formula	symmetry	theory	result	observed
Sr6Zn3Ga2Ge2Se16	I213	r2SCAN+rVV10	formation energy with respect to competing phases 20 meV per atom	-
scheelite-type LuVO4	I41/a	r2SCAN	mass density 7.09 g/cc; formation energy with respect to competing phases 21 meV per atom; cohesive energy per atom 6.62 eV per atom	LuVO4 (zircon type, I41/amd): density = 6.23 g/cm³